DFT results

[SevenNet-l3i5 (machine-learned potential)] rhombohedral MgSc2O4 (space group R3m, #160) (remark: without LO-TO splitting): highest phonon wavenumber at q = 0 (without LO–TO splitting) = 614 cm-1